formula & symmetry & case & theory & remark & result \\
\hline
ordered PtSe1.75Te0.25 & P3m1, no. 156 & - & rVV10 & - & formation energy from the elements -0.3 eV/atom \\
SrVO2H & P4/mmm, no. 123 & - & SevenNet-l3i5 (machine-learned potential) & - & V/N 12 Å3/atom \\
ordered Hf0.5Ti0.5S2 & P-3m1, no. 164 & - & r²SCAN+rVV10 & - & directionally averaged hole effective mass (harmonic mean) 2.573 m0 \\
Ga2CrTeO8 & Cmmm, no. 65 & (001) biaxial strain, ε = -1.2% & r2SCAN & - & net spin moment 0.2 Bohr magnetons per atom \\
C6At6 & P21/c & - & HSE06+D3(BJ) & - & computed bandgap 1.2 eV \\
TaTi4S7Se3 & P3m1, no. 156 & - & HSE06+D3(BJ) & - & near-Fermi-level density of states (DOS, window half-width ≈ 0.4 eV) 0.220 states/eV per atom \\
magnesium zirconate & R-3, no. 148 & - & HSE06+BSE & - & binding energy E_bind of the lowest momentum-direct exciton 1.139 eV; lowest bright exciton energy 5.218 eV; refractive index at 589 nm including excitonic effects 2.020 \\
LiAgGe2 & P-6m2, no. 187 & - & MACE-MPA-0 (machine-learned potential) & without LO-TO splitting & top zone-centre optical mode 362 1/cm \\